Calculated properties

- NaSb (P2$_1$/c, #14), (100)-plane biaxial strain: -2.4%, cell clamped out of plane: GGA-PBEsol hole mass (harmonic mean over directions) 0.798 m_e, energy relative to the unstrained cell 6.065 meV/atom, mean in-plane stress, positive in tension -1.480 GPa
- BaHfCr$_2$O$_7$ (Imma, #74): PET-OMat-S (machine-learned potential) lowest optical phonon at the zone centre (negative if imaginary) -518.0 cm⁻¹
- Cs$_2$Li$_2$SiO$_4$ (P$\bar{1}$, #2), (100) biaxial strain, ε = -3.6%: GGA-PBE mean electron effective mass 0.47 m_e
- MgGeN$_2$ (magnesium germanium nitride) (P3m1, #156): DFT-LDA volume 12 Å³/atom
- HfO2 (P42/nmc): PET-OMAD-S (machine-learned potential) lowest optical phonon at the zone centre (negative if imaginary) 89.06 cm⁻¹
- Ge$_2$HfSnO$_6$ (P4/mmm, #123): HSE06@PBE computed smallest direct gap 3.103 eV
- ZrW$_3$TiC$_5$ (R3m, #160), (0001) biaxial strain, ε = -2.4%: GGA-PBEsol density of states within about 0.2 eV of the Fermi level 0.405 states/eV per atom, mean in-plane stress, positive in tension -11.62 GPa
- Mn3Fe3Ni4 (P4/mmm): GGA-PBEsol (remark: doubtful) density of states within about 0.2 eV of the Fermi level 1.170 states/eV per atom, spin polarisation near the Fermi level 31.78 %, largest spin moment on one atom 2.468 μB